Relaxed structures from a DFT study of Ta on Hf's site near the interface of amorphous HfO2 on amorphous InGaZn4O7

They can include metastable forms and reference structures, such as a clean host or a free molecule. Learned potentials proposed many of the starting structures, and made any amorphous part.

A periodic cell (Ga11Hf39In11O157TaZn44, net moment 1 μB), relaxed in r2SCAN:
263
Lattice="11 0 0 0 11 0 0 0 26.5684" pbc="T T T"
O 4.386 8.607 0.109
O 10.939 7.11 0.54
O 2.95 6.46 0.643
In 1.476 2.512 0.852
O 6.76 8.97 0.915
O 9.71 9.49 0.868
Zn 7.335 7.113 1.117
Zn 0.137 10.791 1.059
O 6.172 5.552 1.301
Zn 5.89 1.797 1.442
Zn 2.87 8.364 1.444
O 1.878 9.974 1.37
O 1.277 4.476 1.468
O 5.168 10.98 1.511
In 7.984 10.508 1.589
O 10.854 1.572 2.016
Zn 4.423 6.004 1.969
Zn 3.32 0.054 2.139
Zn 10.164 7.919 2.179
O 7.792 1.448 2.293
O 2.624 1.851 2.475
Zn 5.534 9.142 2.524
O 5.38 3.261 2.561
O 8.896 4.13 2.659
Zn 6.919 4.368 2.691
Ga 9.292 2.365 2.768
O 8.418 7.259 2.776
O 4.229 7.798 2.856
Zn 1.46 5.176 3.218
O 3.443 5.418 3.599
O 0.109 6.519 3.633
O 7.047 9.96 3.576
Zn 0.978 1.843 3.718
In 3.732 3.215 3.747
O 10.262 9.18 3.894
O 3.994 10.57 3.988
In 9.044 5.711 4.114
Zn 5.79 0.247 4.377
O 1.709 3.53 4.432
O 9.956 1.882 4.504
O 2.19 8.359 4.548
Zn 8.213 8.697 4.457
O 7.09 4.885 4.611
Ga 3.611 7.038 4.603
Zn 10.145 10.944 4.709
Ga 0.404 7.962 4.759
O 5.037 2.063 5.023
O 1.274 0.298 5.085
Ga 2.744 10.03 5.16
Zn 6.379 3.365 5.475
O 8.282 7.2 5.665
O 5.061 7.39 5.684
Zn 1.059 4.693 5.915
O 10.062 4.966 5.853
Zn 9.572 3.072 6.098
Zn 6.533 6.148 6.086
O 8.902 10.385 6.093
O 2.4 6.103 6.244
O 6.015 10.847 6.378
Ga 1.191 1.35 6.639
O 0.107 7.942 6.57
O 7.781 2.42 6.726
Zn 5.379 8.984 6.724
Zn 4.687 1.313 6.764
Ga 7.701 0.504 6.922
O 0.467 2.996 6.928
O 5.367 4.512 6.877
O 3.295 9.483 6.877
In 9.481 6.571 7.316
O 2.864 1.129 7.395
Zn 10.204 9.569 7.355
Zn 3.72 5.3 7.466
Zn 2.01 7.676 7.533
O 0.118 0.296 7.715
O 7.656 5.524 7.97
O 6.364 8.341 8.335
In 6.618 3.647 8.403
O 5.246 2.023 8.504
Ga 2.682 10.462 8.46
O 7.727 0.27 8.742
Zn 0.657 3.883 8.714
O 10.709 5.573 8.734
O 3.503 6.902 8.837
O 9.422 8.394 8.752
O 2.619 4.152 8.88
O 1.494 9.082 8.86
Zn 3.338 2.365 9.189
Ga 0.26 0.928 9.448
Zn 4.649 8.363 9.415
Zn 5.793 0.531 9.583
In 6.743 6.459 9.593
O 4.227 10.261 9.582
O 2.067 0.786 9.835
O 10.708 2.602 9.845
In 7.724 9.338 9.791
O 5.356 4.903 10.052
In 10.951 8.93 10.292
Zn 8.296 1.363 10.418
O 7.382 3.118 10.419
In 3.302 5.513 10.434
O 10.134 10.881 10.407
Ga 10.288 5.91 10.46
O 6.057 8.011 10.848
O 8.44 6.123 10.887
O 4.072 2.127 11.045
O 0.543 7.104 11.107
O 6.936 10.992 11.097
Zn 5.583 3.367 11.358
In 3.383 0.012 11.502
O 8.952 8.858 11.51
Zn 8.418 4.269 11.634
O 10.422 4.56 11.749
Zn 10.773 2.636 11.797
O 1.638 9.826 11.933
O 2.286 4.619 12.101
O 3.738 6.886 12.133
Zn 2.099 7.978 12.143
Zn 9.398 10.621 12.243
O 9.101 1.604 12.311
Zn 2.744 2.701 12.374
Zn 8.326 7.365 12.545
Ga 5.198 7.973 12.548
O 4.729 9.766 12.611
Zn 6.414 10.787 12.94
Zn 0.571 5.53 13.018
O 1.012 1.877 13.075
O 5.121 4.017 13.189
O 6.558 7.044 13.429
O 3.704 0.991 13.463
O 8.185 4.114 13.571
Zn 3.515 5.224 13.575
Zn 1.065 10.855 13.62
O 6.548 1.623 13.799
O 1.411 7.176 13.769
Ga 8.281 2.279 13.869
O 9.607 6.633 13.876
O 10.233 9.999 13.879
Zn 6.48 5.098 13.972
Zn 10.748 8.144 14.337
O 7.182 9.6 14.296
O 2.904 3.217 14.427
Zn 4.081 10.293 14.598
Hf 4.826 2.249 14.675
O 10.956 4.173 14.67
O 4.517 8.256 14.752
O 2.155 9.823 14.927
Ta 1.182 2.734 15.005
O 9.295 1.518 15.199
Hf 9.269 5.247 15.343
O 3.097 5.786 15.423
Hf 2.588 7.749 15.414
Hf 8.763 10.338 15.381
Hf 6.525 7.869 15.531
O 7.282 5.908 15.612
O 0.959 1.025 15.665
O 4.773 0.706 16.019
O 5.08 3.783 16.038
O 8.493 8.352 16.114
O 8.183 3.751 16.224
O 0.659 7.928 16.153
O 7.54 0.449 16.563
O 10.294 10.008 16.609
O 1.8 3.363 16.748
Hf 1.331 10.297 16.896
O 5.362 6.568 17.001
O 5.894 9.107 17.029
Hf 3.398 4.693 17.134
O 9.818 6.021 17.099
Hf 8.721 2.067 17.236
O 2.905 8.811 17.188
Hf 6.602 4.723 17.377
Hf 10.13 8.025 17.474
Hf 5.842 0.086 17.677
O 1.965 0.742 18.073
O 10.238 3.519 18.057
Hf 4.478 7.943 18.186
O 10.156 1.025 18.297
O 7.233 2.876 18.334
O 2.974 6.273 18.32
Hf 0.881 2.318 18.526
O 4.887 4.299 18.502
O 0.391 9.374 18.633
O 7.684 5.825 18.721
O 8.771 8.676 18.916
O 7.483 0.311 19.02
O 4.718 9.897 18.972
O 5.074 1.505 19.201
O 2.308 3.83 19.151
Hf 9.564 5.127 19.182
O 0.24 6.814 19.271
Hf 9.335 10.618 19.588
O 5.625 7.434 19.827
Hf 4.174 3.241 20.08
Hf 1.81 5.68 20.091
Hf 7.198 2.011 20.337
Hf 7.656 7.709 20.297
O 8.646 3.654 20.377
Hf 1.075 8.805 20.397
O 0.625 2.009 20.508
O 2.724 7.571 20.638
O 2.386 10.337 20.583
Hf 4.347 10.991 20.564
O 10.945 4.672 20.726
O 8.977 1.143 20.851
O 8.964 6.411 20.933
O 5.875 3.434 21.102
O 10.864 10.361 21.051
O 3.323 1.69 21.186
O 3.526 4.97 21.187
O 8.336 9.53 21.277
O 6.15 0.535 21.432
Hf 10.007 2.762 21.573
Hf 4.681 7.392 21.674
Hf 1.575 0.743 21.869
O 4.699 9.456 21.89
O 10.947 7.986 22.046
O 6.7 7.996 22.157
O 1.383 5.928 22.311
Hf 10.188 5.915 22.489
O 5.729 5.89 22.615
O 7.828 2.55 22.651
Hf 6.586 10.05 22.72
O 10.819 1.158 22.946
O 1.69 3.207 22.928
Hf 9.892 9.876 22.863
Hf 6.517 4.079 22.979
O 1.596 9.726 23.016
Hf 2.905 4.641 23.136
O 10.277 3.96 23.201
O 8.254 5.496 23.439
O 3.563 7.301 23.362
Hf 1.532 7.705 23.456
O 8.279 10.9 23.547
O 4.598 3.481 23.622
O 2.358 0.976 23.8
O 8.836 8.269 23.77
Hf 7.097 7.089 24.099
O 5.72 0.6 24.221
Hf 0.513 2.459 24.507
O 10.938 6.728 24.46
O 6.063 8.904 24.497
Hf 7.736 1.507 24.658
O 2.432 5.673 24.836
O 10.758 9.694 24.757
Hf 4.057 1.881 24.857
Zn 9.121 4.147 24.902
O 7.169 3.58 24.968
Hf 1.834 10.421 25.041
O 9.525 2.1 25.105
O 5.589 6.105 25.232
O 2.122 8.394 25.282
Hf 3.896 7.144 25.468
O 2.385 2.923 25.573
Hf 9.839 8.106 25.649
O 10.967 4.113 25.728
O 3.665 0.029 25.768
O 8.171 7.017 25.906
O 0.801 0.894 26.047
Hf 5.557 10.179 26.072
O 7.294 0.373 26.303
Zn 5.904 4.399 26.275
O 5.11 2.596 26.372
Hf 1.084 5.64 26.405

A periodic cell (Ga11Hf39In11O157TaZn44, charge +1), relaxed in r2SCAN:
263
Lattice="11 0 0 0 11 0 0 0 26.5684" pbc="T T T"
O 4.379 8.604 0.123
O 10.941 7.11 0.55
O 2.944 6.462 0.647
In 1.482 2.505 0.851
O 6.762 8.966 0.915
O 9.709 9.49 0.88
Zn 7.331 7.108 1.117
Zn 0.147 10.781 1.057
O 6.169 5.547 1.316
Zn 5.891 1.792 1.437
Zn 2.854 8.36 1.436
O 1.285 4.469 1.473
O 1.858 9.96 1.47
O 5.164 10.975 1.528
In 7.981 10.509 1.584
O 10.859 1.569 2.024
Zn 4.415 6.007 1.963
Zn 3.319 0.048 2.158
Zn 10.165 7.92 2.18
O 7.795 1.439 2.312
O 2.626 1.851 2.482
Zn 5.533 9.141 2.511
O 5.396 3.242 2.589
O 8.899 4.122 2.674
Zn 6.924 4.364 2.695
Ga 9.297 2.357 2.77
O 8.42 7.25 2.785
O 4.232 7.799 2.863
Zn 1.465 5.169 3.221
O 3.445 5.42 3.612
O 7.046 9.951 3.581
Zn 0.982 1.836 3.719
In 3.732 3.212 3.744
O 0.112 6.505 3.653
O 10.257 9.169 3.913
O 3.993 10.57 4.012
In 9.047 5.702 4.12
Zn 5.791 0.236 4.379
O 1.716 3.521 4.447
Zn 8.205 8.67 4.435
O 9.958 1.874 4.512
O 7.093 4.877 4.624
Ga 3.628 7.053 4.587
O 2.192 8.347 4.58
Zn 10.137 10.937 4.711
Ga 0.403 7.952 4.771
O 5.03 2.056 5.035
O 1.273 0.294 5.096
Ga 2.74 10.027 5.172
Zn 6.366 3.359 5.469
O 8.275 7.194 5.674
O 5.05 7.382 5.709
Zn 1.049 4.681 5.924
O 10.052 4.955 5.865
Zn 9.564 3.062 6.099
Zn 6.529 6.142 6.088
O 8.906 10.406 6.113
O 2.372 6.085 6.285
O 6.015 10.842 6.387
Ga 1.187 1.342 6.647
O 0.092 7.936 6.58
O 7.771 2.422 6.738
Zn 5.375 8.982 6.738
Zn 4.678 1.296 6.767
Ga 7.693 0.506 6.938
O 0.456 2.982 6.937
O 5.361 4.507 6.88
O 3.298 9.491 6.889
In 9.472 6.565 7.322
O 2.859 1.134 7.41
Zn 10.191 9.563 7.362
Zn 3.717 5.298 7.47
Zn 1.997 7.657 7.547
O 0.136 0.273 7.73
O 7.641 5.522 7.983
In 6.602 3.648 8.408
O 6.359 8.34 8.35
O 5.248 2.017 8.5
Ga 2.671 10.455 8.468
Zn 0.653 3.875 8.721
O 10.694 5.56 8.734
O 7.72 0.267 8.754
O 9.41 8.386 8.757
O 2.615 4.144 8.889
O 3.514 6.892 8.851
O 1.496 9.063 8.869
Zn 3.333 2.356 9.191
Zn 4.643 8.361 9.441
Ga 0.256 0.917 9.459
Zn 5.778 0.537 9.603
In 6.737 6.46 9.605
O 4.22 10.257 9.586
O 2.061 0.774 9.845
O 10.703 2.591 9.844
In 7.717 9.337 9.804
O 5.359 4.891 10.044
In 10.949 8.925 10.3
Zn 8.288 1.349 10.432
O 7.378 3.109 10.408
In 3.305 5.503 10.44
O 10.125 10.869 10.409
Ga 10.281 5.904 10.461
O 8.434 6.113 10.883
O 6.053 8 10.863
O 4.082 2.11 11.033
O 0.538 7.096 11.094
O 6.922 10.982 11.101
Zn 5.583 3.355 11.362
O 8.947 8.85 11.511
In 3.369 10.996 11.509
Zn 8.414 4.258 11.631
O 10.418 4.548 11.738
Zn 10.767 2.626 11.8
O 1.623 9.807 11.925
O 2.29 4.598 12.086
O 3.731 6.879 12.116
Zn 2.088 7.963 12.15
O 9.094 1.589 12.309
Zn 9.404 10.609 12.257
Zn 2.748 2.68 12.371
Zn 8.322 7.359 12.551
Ga 5.184 7.96 12.581
O 4.724 9.758 12.602
Zn 0.552 5.508 13.03
Zn 6.409 10.773 12.95
O 1.013 1.859 13.056
O 5.112 4.007 13.177
O 3.696 0.98 13.45
O 6.562 7.024 13.425
O 8.171 4.093 13.555
Zn 3.497 5.199 13.578
Zn 1.059 10.843 13.631
O 6.54 1.613 13.792
O 1.41 7.144 13.763
Ga 8.276 2.261 13.877
O 9.61 6.61 13.861
O 10.233 9.974 13.884
Zn 6.47 5.08 13.975
Zn 10.746 8.118 14.348
O 7.191 9.585 14.29
O 2.896 3.201 14.417
O 10.949 4.148 14.648
Zn 4.076 10.278 14.596
Hf 4.819 2.236 14.675
O 4.524 8.228 14.714
O 2.159 9.791 14.91
Ta 1.178 2.713 15.001
O 9.299 1.496 15.196
Hf 9.261 5.224 15.333
O 3.094 5.763 15.42
Hf 2.592 7.727 15.41
Hf 8.769 10.311 15.397
Hf 6.531 7.851 15.535
O 0.97 0.991 15.636
O 7.278 5.888 15.605
O 4.765 0.687 16.007
O 5.071 3.768 16.031
O 0.665 7.9 16.147
O 8.495 8.33 16.116
O 8.173 3.725 16.204
O 7.539 0.431 16.564
O 10.304 9.982 16.626
O 1.787 3.341 16.74
Hf 1.339 10.273 16.894
O 5.361 6.563 16.993
O 5.889 9.098 17.021
Hf 3.384 4.681 17.142
O 9.808 5.996 17.077
Hf 8.717 2.054 17.235
O 2.923 8.8 17.164
Hf 6.599 4.71 17.372
Hf 10.15 7.988 17.49
Hf 5.835 0.075 17.674
O 1.952 0.73 18.065
O 10.227 3.501 18.053
Hf 4.48 7.932 18.186
O 10.147 1.006 18.301
O 7.231 2.868 18.329
O 2.967 6.269 18.316
Hf 0.868 2.305 18.529
O 4.881 4.294 18.495
O 0.448 9.315 18.629
O 7.683 5.815 18.707
O 8.788 8.665 18.923
O 7.467 0.301 19.024
O 4.711 9.891 18.972
O 2.298 3.829 19.139
O 5.073 1.503 19.199
Hf 9.56 5.117 19.176
O 0.195 6.743 19.226
Hf 9.312 10.614 19.596
O 5.622 7.425 19.83
Hf 4.167 3.244 20.079
Hf 1.79 5.674 20.088
Hf 7.187 2.011 20.334
Hf 7.653 7.705 20.3
O 8.633 3.646 20.381
Hf 1.091 8.836 20.425
O 0.608 2.011 20.51
O 2.707 7.562 20.641
O 2.386 10.359 20.592
Hf 4.35 10.996 20.563
O 10.928 4.663 20.742
O 8.959 1.138 20.858
O 8.947 6.399 20.936
O 10.85 10.367 21.047
O 5.868 3.434 21.103
O 3.321 1.7 21.178
O 3.506 4.957 21.191
O 8.323 9.526 21.282
O 6.143 0.538 21.442
Hf 9.987 2.76 21.582
Hf 4.675 7.388 21.678
Hf 1.571 0.769 21.872
O 4.696 9.453 21.884
O 10.937 7.974 22.044
O 6.694 7.988 22.163
O 1.372 5.917 22.317
Hf 10.175 5.908 22.487
O 5.714 5.886 22.628
O 7.822 2.549 22.664
Hf 6.579 10.043 22.721
O 1.671 3.181 22.921
Hf 9.888 9.875 22.867
O 10.813 1.149 22.962
Hf 6.503 4.075 22.983
O 1.569 9.717 22.998
Hf 2.884 4.622 23.137
O 10.266 3.953 23.216
O 8.243 5.491 23.446
O 3.554 7.311 23.364
Hf 1.521 7.693 23.458
O 4.584 3.474 23.626
O 8.271 10.893 23.555
O 2.385 0.961 23.787
O 8.83 8.267 23.778
Hf 7.091 7.086 24.104
O 5.706 0.598 24.237
Hf 0.488 2.466 24.516
O 10.933 6.723 24.471
O 6.048 8.9 24.503
Hf 7.728 1.505 24.658
O 2.426 5.676 24.835
O 10.752 9.693 24.762
Hf 4.051 1.876 24.866
Zn 9.101 4.152 24.912
O 7.151 3.575 24.975
Hf 1.825 10.423 25.013
O 9.512 2.097 25.124
O 5.584 6.108 25.247
O 2.12 8.404 25.281
Hf 3.892 7.149 25.465
O 2.366 2.925 25.562
O 10.949 4.115 25.742
Hf 9.835 8.101 25.651
O 3.646 0.026 25.789
O 8.17 7.009 25.913
O 0.804 0.885 26.052
Hf 5.543 10.178 26.074
O 7.271 0.386 26.317
Zn 5.89 4.399 26.278
O 5.083 2.606 26.394
Hf 1.078 5.636 26.407

A periodic cell (Ga11Hf39In11O157TaZn44, charge +1), relaxed in r2SCAN:
263
Lattice="11 0 0 0 11 0 0 0 26.5684" pbc="T T T"
O 4.379 8.604 0.105
O 10.935 7.122 0.527
O 2.945 6.461 0.63
O 9.709 9.505 0.849
In 1.496 2.504 0.86
O 6.755 8.976 0.914
Zn 7.337 7.121 1.115
Zn 0.148 10.792 1.06
O 6.168 5.565 1.311
Zn 2.863 8.366 1.436
O 1.868 9.971 1.428
Zn 5.884 1.8 1.458
O 1.267 4.474 1.456
O 5.162 10.982 1.527
In 7.98 10.517 1.579
O 10.865 1.577 2.015
Zn 4.416 6.022 1.969
Zn 3.317 0.047 2.175
Zn 10.165 7.93 2.17
O 7.801 1.455 2.282
O 2.626 1.852 2.493
Zn 5.538 9.142 2.524
O 5.386 3.264 2.584
O 8.897 4.137 2.658
Zn 6.922 4.378 2.695
Ga 9.3 2.373 2.758
O 8.421 7.267 2.77
O 4.222 7.812 2.861
Zn 1.461 5.187 3.202
O 3.441 5.433 3.602
O 0.113 6.531 3.631
O 7.044 9.968 3.575
Zn 0.974 1.846 3.74
In 3.73 3.225 3.755
O 10.257 9.191 3.889
O 3.977 10.585 4.026
In 9.043 5.721 4.111
Zn 5.782 0.232 4.4
O 1.708 3.546 4.418
O 9.953 1.888 4.497
Zn 8.212 8.71 4.456
O 7.096 4.883 4.619
Ga 3.61 7.054 4.61
O 2.188 8.369 4.575
Zn 10.131 10.951 4.713
Ga 0.399 7.976 4.759
O 5.023 2.058 5.033
O 1.246 0.295 5.125
Ga 2.731 10.039 5.199
Zn 6.374 3.355 5.458
O 8.282 7.212 5.655
O 5.059 7.388 5.698
O 10.052 4.973 5.847
Zn 1.047 4.702 5.899
Zn 9.557 3.079 6.096
Zn 6.535 6.146 6.094
O 8.894 10.399 6.1
O 2.382 6.109 6.255
O 6.015 10.84 6.395
O 0.088 7.962 6.568
Ga 1.145 1.333 6.691
O 7.766 2.417 6.718
Zn 4.654 1.29 6.764
Zn 5.378 8.976 6.755
O 0.458 3.003 6.9
O 5.343 4.506 6.853
O 3.309 9.482 6.902
Ga 7.694 0.503 6.956
In 9.468 6.588 7.31
O 2.831 1.108 7.405
Zn 10.191 9.584 7.373
Zn 3.713 5.314 7.466
Zn 1.986 7.68 7.55
O 0.047 0.324 7.783
O 7.627 5.543 7.934
In 6.555 3.65 8.382
O 6.367 8.334 8.363
O 5.203 1.998 8.49
Ga 2.703 10.456 8.497
Zn 0.7 3.934 8.665
O 10.737 5.622 8.699
O 7.742 0.267 8.774
O 3.493 6.924 8.843
O 9.41 8.421 8.771
O 1.462 9.111 8.846
O 2.658 4.161 8.866
Zn 3.322 2.356 9.219
Ga 0.278 0.927 9.521
Zn 4.664 8.353 9.455
Zn 5.811 0.574 9.627
In 6.764 6.449 9.603
O 4.255 10.251 9.605
O 10.874 2.647 9.822
In 7.707 9.345 9.844
O 2.093 0.76 9.862
O 5.343 4.934 10.048
O 7.268 3.105 10.299
In 10.943 8.961 10.309
In 3.32 5.526 10.432
Ga 10.321 5.952 10.434
Zn 8.28 1.369 10.492
O 10.162 10.928 10.571
O 8.459 6.061 10.848
O 6.094 7.999 10.883
O 4.085 2.109 11.066
O 0.584 7.15 11.08
O 6.942 10.995 11.139
Zn 5.59 3.372 11.378
In 3.443 0.011 11.539
O 8.955 8.784 11.519
Zn 8.5 4.152 11.568
O 10.523 4.641 11.699
Zn 10.926 2.734 11.762
O 1.7 9.827 11.934
O 9.069 2.256 12.053
O 2.328 4.6 12.07
O 3.77 6.913 12.115
Zn 2.127 7.988 12.146
Zn 2.78 2.69 12.423
Zn 9.422 10.501 12.353
Zn 8.336 7.243 12.526
Ga 5.231 7.999 12.59
O 4.795 9.796 12.659
Zn 0.663 5.52 12.977
O 0.986 1.821 13.123
Zn 6.531 10.869 13.062
O 4.989 4.043 13.176
O 3.635 0.972 13.52
O 8.081 4.215 13.513
O 6.546 6.974 13.472
Zn 3.473 5.299 13.572
Zn 1.058 10.748 13.609
O 6.407 1.817 13.679
O 8.608 0.457 13.782
Ga 8.239 2.284 13.778
O 1.504 7.139 13.773
Zn 6.391 5.047 13.942
O 9.597 6.492 13.868
O 10.379 9.697 13.935
Zn 10.784 7.909 14.389
O 6.998 9.425 14.389
O 2.856 3.196 14.452
O 0.109 4.262 14.56
Zn 4.082 10.271 14.602
Hf 4.768 2.295 14.694
O 4.459 8.227 14.772
Ta 1.115 2.718 14.983
O 2.12 9.868 15.034
Hf 9.235 5.024 15.196
Hf 8.738 10.083 15.283
O 3.082 5.777 15.447
O 8.983 2.878 15.509
Hf 2.575 7.737 15.483
Hf 6.506 7.763 15.53
O 7.243 5.581 15.694
O 0.569 1.102 15.759
O 4.87 0.711 16.012
O 4.998 3.783 16.123
O 8.465 8.107 16.066
O 0.638 7.802 16.215
O 7.745 0.48 16.392
O 1.776 3.325 16.745
O 10.186 9.868 16.675
Hf 1.2 10.287 16.917
O 9.668 5.811 17.02
O 5.33 6.667 17.001
O 5.957 9.135 17.01
Hf 3.324 4.663 17.124
O 2.865 8.84 17.246
Hf 8.826 2 17.348
Hf 6.472 4.934 17.523
Hf 10.081 7.851 17.482
Hf 5.981 0.108 17.567
O 2.031 0.702 18.001
O 7.443 3.23 18.021
O 10.265 3.427 18.086
Hf 4.476 8.069 18.183
O 10.301 0.916 18.319
O 2.911 6.282 18.29
Hf 0.955 2.277 18.48
O 4.835 4.425 18.563
O 0.38 9.261 18.692
O 7.66 0.617 18.847
O 7.665 5.996 18.801
O 8.723 8.703 18.882
O 4.816 10.015 18.911
O 2.324 3.822 19.128
Hf 9.536 5.071 19.142
O 0.097 6.61 19.092
O 5.236 1.612 19.222
Hf 9.39 10.582 19.59
O 5.587 7.486 19.817
Hf 1.782 5.686 20.015
Hf 4.198 3.293 20.107
Hf 7.656 7.683 20.271
Hf 7.219 2.036 20.446
O 8.644 3.615 20.376
Hf 4.423 0.055 20.532
O 0.701 2.014 20.488
Hf 1.161 8.919 20.461
O 2.706 7.573 20.605
O 2.451 10.426 20.555
O 10.939 4.645 20.702
O 9.014 1.134 20.872
O 8.973 6.4 20.941
O 5.906 3.526 21.096
O 10.897 10.425 21.051
O 3.398 1.73 21.193
O 3.48 4.978 21.184
O 8.36 9.541 21.256
O 6.225 0.516 21.415
Hf 10.094 2.756 21.53
Hf 4.669 7.416 21.669
O 4.719 9.494 21.845
Hf 1.632 0.8 21.888
O 10.957 8.019 22.017
O 6.702 7.999 22.144
O 1.352 5.936 22.298
Hf 10.184 5.905 22.473
O 7.713 2.522 22.646
O 5.698 5.916 22.605
Hf 6.601 10.022 22.731
Hf 9.888 9.911 22.842
O 10.845 1.167 22.946
O 1.651 3.176 22.898
Hf 6.486 4.116 23.012
O 1.642 9.734 22.962
Hf 2.852 4.635 23.118
O 10.238 3.949 23.173
O 3.542 7.338 23.348
O 8.229 5.5 23.448
Hf 1.508 7.712 23.453
O 8.274 10.916 23.542
O 4.563 3.502 23.621
O 2.409 0.982 23.798
O 8.811 8.31 23.767
Hf 7.095 7.103 24.101
O 5.699 0.609 24.222
O 10.909 6.741 24.443
Hf 0.479 2.467 24.523
O 6.04 8.911 24.491
Hf 7.706 1.516 24.651
O 10.785 9.688 24.711
O 2.406 5.695 24.811
Hf 4.06 1.895 24.873
Zn 9.1 4.164 24.897
O 7.158 3.586 24.981
Hf 1.846 10.432 25.012
O 9.505 2.103 25.095
O 5.582 6.105 25.222
O 2.119 8.413 25.275
Hf 3.887 7.151 25.451
O 2.361 2.941 25.564
Hf 9.832 8.126 25.636
O 10.939 4.137 25.704
O 3.651 0.046 25.797
O 8.168 7.034 25.901
O 0.802 0.891 26.035
Hf 5.539 10.186 26.081
O 7.274 0.378 26.298
Zn 5.897 4.412 26.291
O 5.099 2.614 26.395
Hf 1.073 5.644 26.4
